Formula & Symmetry & System & Method & Remark & Result & observed \\
\hline
InSb5Te9 & P3m1 & - & r2SCAN+rVV10 & - & lattice parameter a 4.282 Å; length of lattice vector c 30.71 Å & - \\
Co2Sc3Si3 & Cmcm & zinc substitutional on silicon (next to 3 Co, 5 Sc and 1 Si), 1 out of 18 & v2-sregTM & - & average DOS within approximately ±0.4 eV of the Fermi level 0.659 states/eV per atom & - \\
cubic SnTe & - & (11-20) slab, 17.8 Å thick film & CHGNet 0.3.0 (machine-learned potential) & - & specific surface energy 0.10 J m-2 & - \\
CrW2 & Cmcm & (0 0 1) slab, 10.9 Å thick film & LDA & doubtful: it includes the strain energy of another functional's geometry & specific surface energy 3.56 J m-2 & - \\
O3-MoLiO2 & - & (10-10) slab, 6.4 Å thick film & vdW-DF & - & average DOS within approximately ±0.2 eV of the Fermi level 0.391 states/eV per atom & - \\
Bi2Te3 & Pnma & - & LDA & - & orientationally averaged effective hole mass (harmonic average) 0.196 m_e & Bi2Te3 (R-3m): hole mass = 0.2 m_e (300 K) \\
TaZr2TiSe8 & C2/m & neutral selenium vacancy (site 3 of 4), supercell size: 24 atoms, reference: pure elements & r2SCAN+D3(BJ) & - & formation energy 2.88 eV & - \\
Al3In3N4P2 & P1 & selenium substitutional on phosphorus (next to 4 Al), 1 out of 4 & r2SCAN & - & lattice parameter a 3.503 Å; cell parameter along the b axis 5.891 Å; length of lattice vector c 9.543 Å; ⟨d⟩ from the doped site to its 4 NNs 2.504 Å; lattice volume change on a per-atom basis 1.901 % & - \\
ZrSn4S10 & C2/m & sheet, 1 layer & HSE06+D3(BJ) & - & VBM depth below vacuum 7.31 eV & - \\
TiFeCuAl & F-43m & neutral Cu-on-Ti antisite, 32-atom cell & PBEsol & - & average DOS within approximately ±0.4 eV of the Fermi level 0.745 states/eV per atom; spin polarization near EF -2.64 %; total spin moment per cell 1.021 Bohr magnetons; largest atomic spin magnetic moment 0.428 Bohr magnetons & - \\
AlTi3C & Pm-3m & magnesium substitutional on aluminum, 1 out of 8 & LDA & - & average DOS within approximately ±0.4 eV of the Fermi level 0.668 states/eV per atom & - \\
wurtzite CdTe & P63mc & neutral tellurium vacancy, calculated in a cell of 36 atoms & r2SCAN & - & average outward breathing displacement of the defect's nearest neighbours -0.141 Å; maximum host-atom displacement 0.947 Å & - \\
PtNb5 & P-1 & - & BEEF-vdW & - & calculated energy band gap 0.00 eV & - \\
Pt7In & Fm-3m & - & optPBE-vdW & - & average DOS within approximately ±0.4 eV of the Fermi level 1.091 states/eV per atom & - \\
BiCuCaBaO5 & P4mm & - & r2SCAN+rVV10 & - & largest atomic spin magnetic moment 0.000 Bohr magnetons & - \\
FeTi2O5 & Cmcm & N substituting for O (next to 1 Fe and 3 Ti), 1 in 30 & HISS & - & calculated HOMO-LUMO gap 0.458 eV; total spin moment per cell 25 Bohr magnetons; largest atomic spin magnetic moment 3.910 Bohr magnetons & - \\
CuInTe2 & Pmn21 & (100) surface, 6.6 Å film & r2SCAN & - & specific surface energy 0.31 J m-2 & - \\
Sn3Ge2Si7 & P3m1 & - & r2SCAN+rVV10 & - & calculated width of the largest electronic gap close to EF 0.361 eV; calculated HOMO-LUMO gap 0.361 eV & - \\
ErAgTe2 & P-421m & (001) surface, 9.4 Å film & PBEsol+D3(BJ)+U+SOC & - & largest atomic spin magnetic moment 2.826 Bohr magnetons; highest atom-resolved orbital moment mL in absolute value 3.304 Bohr magnetons & - \\
Sr2SnSb2 & P4/mbm & - & r2SCAN & - & lattice parameter a 8.333 Å; length of lattice vector c 4.727 Å; mass per unit volume 5.438 g cm⁻³; avg. NN distance rNN 3.203 Å; shortest interatomic distance 3.057 Å & - \\
Te4O4Se3S & Cm & - & SCAN0 & doubtful: it includes the strain energy of another functional's geometry & TeOSe–TeOS mixing energy (P21/m endmembers as reference) 0.721 meV/atom & - \\
GaCu2NiSc4 & R-3m & - & HSE06 & - & calculated energy band gap 0.00 eV & - \\
AlGa2InAs4 & Pmm2 & silicon substitutional on gallium (site 1 of 2), 1 out of 8 & PET-OMat-S+D3(BJ) (machine-learned potential) & - & substitution energy E_sub 0.88 eV & - \\
VW4Si3 & I4/mcm & - & PBEsol & - & average DOS within approximately ±0.4 eV of the Fermi level 0.537 states/eV per atom & - \\
Rb2PdH2 & I4/mmm & (001) surface, 12.7 Å film & optPBE-vdW & - & electron affinity χ 1.47 eV & - \\
orthorhombic SiAs2 & - & two-dimensional (2D) nanosheet, 2L & GW (G0W0@r2SCAN) & - & calculated energy band gap 2.12 eV & - \\
CrSbSe3 & Pnma & mercury substitutional on antimony, 1 out of 8 & rMS-RPBEl & doubtful: it includes the strain energy of another functional's geometry & substitution energy E_sub 1.26 eV & - \\
HgMoNi2 & P4/mmm & - & LDA & - & V/N 13.2 Å3/atom & - \\
CdZn3S4 & Cm & (010) surface, 7.7 Å film & GAM & doubtful: it includes the strain energy of another functional's geometry & specific surface energy 0.33 J m-2 & - \\
inverse Heusler Mn2CoGa & F-43m & Re substituting for Mn (next to 4 Co and 4 Mn), 1 in 16 & PBEsol & doubtful & average DOS within approximately ±0.4 eV of the Fermi level 0.555 states/eV per atom; spin polarization near EF 52.94 %; total spin moment per cell 16.13 Bohr magnetons; largest atomic spin magnetic moment 2.664 Bohr magnetons & - \\
CuMgBaAs2 & I-4m2 & (1 0 0) slab, 8.4 Å thick film & WC & - & work function φ 3.05 eV & - \\
SnAuAgS2Te & Cc & - & PET-OMAD-S+D3(BJ) (machine-learned potential) & - & V/N 24.3 Å3/atom & - \\